a mean-field microkinetic model on rev-vdW-DF2 (worse than guessing on published processes) gives thermal ALD of MoSi2 on Si-terminated hexagonal MoSi2(10-11) from MoO2Br2, then SiH2I2 (doses: 10 Pa for 2 s then 100 Pa for 10 s, with 5 s purges) (remark: this model missed its lab check; some by-products' volatility is assumed; saturation is unsure, as dense layers rebuild the surface; no growth of MoSi2, with solid SiO2 favoured; that may be false, as this functional puts deposition too far uphill; not yet steady) a net Mo loading per cycle at T = 300 °C of 0.00 atoms/nm² and a net Si loading per cycle at T = 300 °C of 0.0097 atoms/nm².